With DFT-PBE, we obtain for MoVN2 (Pmm2) a heat of formation of -0.8 eV atom⁻¹.
Calculations on monoclinic Hf2ZrTiO8 (hafnium zirconium titanium oxide) (P2, #3) with DFT-PBE yield a heat of formation of -3.4 eV atom⁻¹.
With rigid-ion Morse (force field), we obtain for monoclinic ZrTiO4 (zirconium titanium oxide) (P2/c, #13) (+2.4% (001) biaxial strain) an atomic volume of 13 Å3/atom.
Experimentally, B4Si (R-3m) has a formation enthalpy of -86.56 kJ/mol (298 K). Calculations on rhombohedral B4Si (R-3m, #166) with PET-OMat-S (machine-learned potential) yield a heat of formation of 0.2 eV atom⁻¹.
Experimentally, MgO (phase not stated) has a bulk modulus of 164.58 GPa (single crystal, 77.35 K, adiabatic, ultrasonic). Calculations on wurtzite MgO (P6_3mc, #186) with DFT-PBE yield a compression modulus of 115 GPa.
With GFN1-xTB (tight binding), we obtain for trigonal WMoS3Se (P3m1, #156) (-3% (0001) biaxial strain) a calculated energy band gap of 1.4 eV.
With DFT (LDA), we obtain for hexagonal Li8GeO6 (P6_3cm, #185) a calculated lowest direct bandgap of 3.861 eV.
Calculations on trigonal Hf2TiO6 (hafnium titanium oxide) (P-3m1, #164) (at 20 GPa) with PBE0 yield a calculated lowest direct bandgap of 4.610 eV.